Computed values

formula; space group; system; theory; volume [Å³ per atom]
orthorhombic Cu1 La2 Sn6; Amm2; -; PBEsol; 26
monoclinic C4 Nb1 W2 Zr1; C2/m; +0.8% equibiaxial strain in (001); PBEsol; 11
tetragonal Bi1 Ga1 Hf2 Pd2; P4̄m2; -; HSE06; 21
Pb5SSe2Te2; R-3m; R-3m order with 43% unlike pairs; PBEsol; 30
trigonal Al5 Cu1 Ir1 Ti1; P3m1; -; PBEsol; 15
rhombohedral B1 Ir1 O3; R3̄c; -; LDA; 9
Xe; P63/mmc; at 4 GPa; r2SCAN+D3(BJ); 42
monoclinic Nb5 Ti2; C2/m; -; r²SCAN; 18
rhombohedral Co2 Ni3 Pt2; R3̄m; [11̄00] axis strained uniaxially by -1.2%; PET-OMat-S (machine-learned potential); 12
V5Se2S2; C2/m; +2.4% biaxial strain in the (001) plane; PBEsol; 15
Rb2LiAgBr2Cl2; Pmm2; -; PET-OMat-S (machine-learned potential); 31
B2 IrAl; Pm-3m; at 8 GPa; MACE-MPA-0 (machine-learned potential); 13
trigonal Mo2 Se4 Te2 W1; P3m1; [112̄0] axis strained uniaxially by +1.2%; rev-vdW-DF2; 23
CdInBr3; Pnma; -; PBEsol; 29
monoclinic Al1 Mg2; C2/c; -; r²SCAN; 20
cubic Bi1 Rh1 Se1; P2₁3; 6 GPa; HSE06; 20